First-principles data

Calculations on a C atom (bonded to 2 H and 2 C; one of 2 alike) of intact adsorbed BuNH2 on dried amorphous SiO2, with strained, exposed Si and 1.4 free OH per nm² (coverage 0.69 per nm²) with r²SCAN ΔSCF on r²SCAN+rVV10 geometries (remark: not checked against measurements; one small patch, and a learned potential made the glass; the surface is metastable, as it has a lower form) yield a core-level C 1s binding-energy shift (relative to C bonded to 2 H and 2 C in gaseous BuNH2, 1.52 and 1.52 Å from its heavy neighbours) of 0.27 eV, an initial-state part of the C 1s shift (relative to C bonded to 2 H and 2 C in gaseous BuNH2, 1.52 and 1.52 Å from its heavy neighbours) of 0.95 eV and a final-state (screening) part of the C 1s shift (relative to C bonded to 2 H and 2 C in gaseous BuNH2, 1.52 and 1.52 Å from its heavy neighbours) of -0.68 eV.
Calculations on a C atom (bonded to 2 H and 2 C; one of 2 alike) of intact adsorbed BuNH2 on am-HfO2 with a surface OH concentration of 6.7 per nm² (θ = 0.84 nm⁻²) with r²SCAN ΔSCF on r²SCAN+rVV10 geometries (remark: not checked against measurements; one small patch, and a learned potential made the glass) yield a core-level C 1s binding-energy shift (relative to C bonded to 2 H and 2 C in gaseous BuNH2, 1.52 and 1.53 Å from its heavy neighbours) of -0.75 eV, an initial-state part of the C 1s shift (relative to C bonded to 2 H and 2 C in gaseous BuNH2, 1.52 and 1.53 Å from its heavy neighbours) of 0.31 eV and a final-state (screening) part of the C 1s shift (relative to C bonded to 2 H and 2 C in gaseous BuNH2, 1.52 and 1.53 Å from its heavy neighbours) of -1.06 eV.